reaction H2* → 2 H* on Al/Ni-terminated NiAl(110) precovered with 7.5 Cl per nm², cell cross-section 0.94 nm^2 by rev-vdW-DF2 -> H-H distance in the transition state (breaking bond) 1.25 Å, magnitude of the transition state's imaginary frequency (rigid slab) 843 cm-1, net Bader charge on the adsorbate in the transition state -0.27 e, zero-point correction to the forward barrier -0.08 eV
reaction H2* + F* → HF* + H* on Mo/N-terminated β-Mo2N(001) by rev-vdW-DF2 -> H-H distance in the transition state (breaking bond) 1.86 Å, H-F distance in the transition state (forming bond) 0.96 Å, magnitude of the transition state's imaginary frequency (rigid slab) 222 cm-1, net Bader charge on the adsorbate in the transition state -0.52 e, zero-point correction to the forward barrier -0.07 eV